Calculated properties

formula & space group & case & method & result & expt. \\
\hline
Ir2FeAg & Fm-3m, #225 & - & DFT-PBEsol & ρ 16.12 g/cm^3; mean nearest-neighbour distance 2.637 Å; unit cell dimension a 6.090 Å; mean distance d_avg of the 8 nearest atoms from the Ag site 2.637 Å & - \\
In2PSb & P3m1 & - & DFT-r2SCAN & ρ 5.236 g/cm^3; mean nearest-neighbour distance 2.644 Å; unit cell dimension a 4.394 Å; length of lattice vector c 29.01 Å; mean distance d_avg of the 4 nearest atoms from the In site 2.704 Å & - \\
alpha-TiCl3 & R-3, #148 & - & r2SCAN+rVV10 & ρ 2.855 g/cm^3; mean nearest-neighbour distance 2.412 Å; unit cell dimension a 5.971 Å; length of lattice vector c 17.43 Å; mean distance d_avg of the 6 nearest atoms from the Ti site 2.413 Å & density = 2.66 g/cm³ (α, 293 K, pycnometry), a = 6.16 Å (α, X-ray diffraction) \\
Ti4S3SeTe4 & P3m1, #156 & - & r2SCAN+rVV10 & ρ 5.126 g/cm^3; mean nearest-neighbour distance 2.631 Å; unit cell dimension a 3.542 Å; length of lattice vector c 26.15 Å; mean distance d_avg of the 6 nearest atoms from the Ti site 2.638 Å & - \\
TaGaO4 & P1, #1 & - & DFT-PBEsol & ρ 6.886 g/cm^3; mean nearest-neighbour distance 1.852 Å; unit cell dimension a 6.578 Å; lattice parameter b 7.269 Å; length of lattice vector c 7.802 Å; mean first-shell distance at the Ta site 1.989 Å & - \\
HfMn2TeO8 & Cmmm, #65 & (001)-layered antiferromagnetic order & DFT-PBEsol & ρ 6.603 g/cm^3; mean nearest-neighbour distance 1.942 Å & - \\
Na2PbBr4 & C2/m & - & DFT-HSE06 & ρ 4.029 g/cm^3; mean nearest-neighbour distance 2.968 Å; unit cell dimension a 14.60 Å; lattice parameter b 4.215 Å; length of lattice vector c 9.448 Å; β angle of the conventional unit cell 125.7 deg & - \\
Rh2TiTa & P4/mmm, #123 & - & DFT-r2SCAN & ρ 11.68 g/cm^3; mean nearest-neighbour distance 2.729 Å; unit cell dimension a 4.647 Å; length of lattice vector c 2.862 Å; mean distance d_avg of the 8 nearest atoms from the Rh site 2.729 Å & - \\
Cu6CoNb2Ti & P4mm, #99 & - & DFT-r2SCAN & ρ 8.488 g/cm^3; mean nearest-neighbour distance 2.496 Å; unit cell dimension a 2.936 Å; mean distance d_avg of the 14 nearest atoms from the Co site 2.654 Å & - \\
TiHfBiKO6 & F-43m, #216 & - & DFT-r2SCAN & ρ 7.422 g/cm^3; mean nearest-neighbour distance 2.131 Å; unit cell dimension a 7.992 Å; mean distance d_avg of the 12 nearest atoms from the Bi site 2.826 Å & - \\
PbZn3SSe3 & P3m1 & - & DFT-HSE06 & ρ 5.487 g/cm^3; mean nearest-neighbour distance 2.492 Å; unit cell dimension a 4.019 Å; length of lattice vector c 14.55 Å; mean distance d_avg of the 4 nearest atoms from the Zn site 2.457 Å & - \\
Al4CuCo & C2/m, #12 & - & DFT-r2SCAN & ρ 4.795 g/cm^3; mean nearest-neighbour distance 2.553 Å; unit cell dimension a 8.455 Å; lattice parameter b 3.477 Å; length of lattice vector c 5.776 Å; β angle of the conventional unit cell 110.0 deg & - \\
ordered AlAs0.875Sb0.125 & R3, #146 & - & DFT-PBEsol & ρ 4.143 g/cm^3; mean nearest-neighbour distance 2.452 Å; unit cell dimension a 9.915 Å; length of lattice vector c 12.17 Å; mean distance d_avg of the 4 nearest atoms from the Al site 2.512 Å & - \\
GaHg2NaS4 & I-42m, #121 & - & DFT-PBEsol & ρ 5.302 g/cm^3; mean nearest-neighbour distance 2.412 Å; unit cell dimension a 6.088 Å; length of lattice vector c 10.51 Å; mean distance d_avg of the 4 nearest atoms from the Na site 2.703 Å & - \\
Pt2Mn & Pnma, #62 & - & DFT-PBEsol & ρ 17.23 g/cm^3; mean nearest-neighbour distance 2.673 Å; unit cell dimension a 5.454 Å; lattice parameter b 3.868 Å; length of lattice vector c 8.137 Å; mean distance d_avg of the 12 nearest atoms from the Pt site 2.728 Å & - \\
Bi2CaS4 & I422, #97 & - & DFT-r2SCAN & ρ 5.301 g/cm^3; mean nearest-neighbour distance 2.790 Å; unit cell dimension a 7.244 Å; length of lattice vector c 6.999 Å; mean distance d_avg of the 4 nearest atoms from the Bi site 2.732 Å & - \\